Simulation summary

When MgTa4Ru5 (space group P4/mmm, #123) is calculated with DFT-r2SCAN, the plasma energy is 3.67 eV, the RMS Fermi velocity is 3.70 ×10⁵ m/s, the figure of merit ρ0λ is 15.3 ×10⁻¹⁶ Ω m², the minimum plasma energy ħω_p is 1.14 eV, the maximum plasma frequency is 4.42 eV and the product of resistivity and electron mean free path along the most favourable axis is 10.6 ×10⁻¹⁶ Ω m².
When Ba3Sr8Ca3 (space group C2/m, #12) is calculated with DFT-r2SCAN, the plasma energy is 1.24 eV, the RMS Fermi velocity is 2.06 ×10⁵ m/s, the figure of merit ρ0λ is 75.7 ×10⁻¹⁶ Ω m², the minimum plasma energy ħω_p is 1.05 eV, the maximum plasma frequency is 1.38 eV and the product of resistivity and electron mean free path along the most favourable axis is 63.1 ×10⁻¹⁶ Ω m².